DFT results

| Formula | System | Functional | Remark | ¹⁷O NMR quadrupolar coupling parameter C_Q [MHz] |
|---|---|---|---|---|
| non-crystalline In–Ga–Zn oxide with [In]:[Ga]:[Zn] = 2:3:1 | O atom (bonded to 3 In and 1 Zn; 2.91 Å from the defect) at an O vacancy holding two H (charge +2; as one H on metal and a hydroxyl; the missing O was bonded to 1 In and 2 Ga; nearest metals Ga at 1.9 Å, In at 2.1 Å, Ga at 2.5 Å, In at 3.1 Å and Ga at 3.5 Å) | HSE06 on r2SCAN geometries | such values missed their lab check; a learned potential made the glass | -2.35 |